Within r²SCAN with HSE06 band edges, Mn$_{Ta}$ in KNaNdO$_5$Ta (P4/nmm) (remark: further charges may be stable) is found to have a zero phonon line (electron capture at charge 0) of 2.94 eV, a relaxation energy (electron capture at charge 0) of 1.20 eV, a mean phonon energy (electron capture at charge 0) of 72 meV, a lower bound on the Huang Rhys factor (electron capture at charge 0) of 16.7, a classical barrier to nonradiative capture (electron capture at charge 0) of 0.64 eV and an emission peak if radiative (electron capture at charge 0) of 1.75 eV. Within r²SCAN with HSE06 band edges, K on Ba's site in BaPd(SO4)2 (C2/m) (remark: further charges may be stable) is found to have a zero phonon line (electron capture at charge 0) of 1.96 eV, a relaxation energy (electron capture at charge 0) of 0.62 eV, a mean phonon energy (electron capture at charge 0) of 105 meV, a lower bound on the Huang Rhys factor (electron capture at charge 0) of 6.0, a classical barrier to nonradiative capture (electron capture at charge 0) of 0.71 eV and an emission peak if radiative (electron capture at charge 0) of 1.34 eV. Within r²SCAN+rVV10 with HSE06 band edges, Sm on Sn's site in Ba13Sn8Si6As22 (I-42m) is found to have a zero phonon line (hole capture at charge 0) of 0.85 eV, a relaxation energy (hole capture at charge 0) of 0.51 eV, a mean phonon energy (hole capture at charge 0) of 9 meV, a lower bound on the Huang Rhys factor (hole capture at charge 0) of 54.3 and a classical barrier to nonradiative capture (hole capture at charge 0) of 0.06 eV. V$_{Sr}$ in GaLaO$_5$Sr$_2$ (Fmmm) (site 8f at 0.25 0.25 0.25) was studied in r²SCAN with HSE06 band edges (remark: further charges may be stable), where its zero phonon line (electron capture at charge -1) equals 4.08 eV, its relaxation energy (electron capture at charge -1) equals 1.28 eV, its mean phonon energy (electron capture at charge -1) equals 36 meV, its lower bound on the Huang Rhys factor (electron capture at charge -1) equals 35.2, its classical barrier to nonradiative capture (electron capture at charge -1) equals 1.53 eV and its emission peak if radiative (electron capture at charge -1) equals 2.80 eV.